Calculated properties

orthorhombic La3Te (Pnma, #62)
functional: r2SCAN meta-GGA
K0: 38 GPa

Zn(OH)2 (P212121)
functional: r2SCAN+D4
K0: 48 GPa

YMnGaO5 (Pbam)
functional: r2SCAN meta-GGA
K0: 191 GPa

tetragonal Sc2SiSe (I41/amd, #141)
functional: r2SCAN meta-GGA
K0: 82 GPa